* ordered Ca3Sn0.5Si0.5O [Fm-3m]: revTPSS (remark: doubtful: it includes the strain energy of another functional's geometry) mixing energy relative to Ca3SiO and Ca3SnO in the Imma structure 7.000 meV atom⁻¹